Calculated properties

HfZrCoNi in Amm2 was studied in PET-OMat-S (machine-learned potential), where its wavenumber of the lowest-lying optical phonon at the Brillouin zone centre (negative if imaginary) equals 108.5 1/cm. BeCd₃Se₂Te₂ in Pmm2 (lattice fixed to that of BeMg₃Se₂Te₂) was studied in PBEsol, where its wavenumber of the lowest-lying optical phonon at the Brillouin zone centre (negative if imaginary) equals 22.76 1/cm. Within PET-MAD-S 1.6 (machine-learned potential), Pd3Ge in Pm-3m is found to have a wavenumber of the lowest-lying optical phonon at the Brillouin zone centre (negative if imaginary) of 98.30 1/cm. Within PBEsol, Al5AsSb4 in R3m is found to have a wavenumber of the lowest-lying optical phonon at the Brillouin zone centre (negative if imaginary) of 37.46 1/cm, a mean κ_lat (T = 300 K) of 26.61 W m-1 K-1, a basal-plane (⊥ c) lattice thermal conductivity at room temperature of 28.80 W m-1 K-1 and an isotopically pure lattice thermal conductivity κ_pure at room temperature, averaged over x, y and z of 27.03 W m-1 K-1.